DFT results

Calculations on RhTi$_{10}$Sb$_{5}$ (I422) with r²SCAN yield a plasma frequency of 1.94 eV, a root mean square (RMS) electron velocity on the Fermi surface of 1.93 ×10⁵ m/s, a ρλ of 28.1 ×10⁻¹⁶ Ω m², a min. plasma freq. of 1.29 eV, a maximum plasma frequency of 2.82 eV and a ρ$_{0λ}$ along the best axis of 14.6 ×10⁻¹⁶ Ω m².
With r²SCAN, we obtain for CrCuBaSe$_{3}$ (P2$_{1}$/m) a mean Bader atomic volume of barium of 26.6 Å³, a mean Bader atomic volume of copper of 13.1 Å³, a mean Bader atomic volume of chromium of 11.2 Å³ and a mean Bader atomic volume of selenium of 29.7 Å³.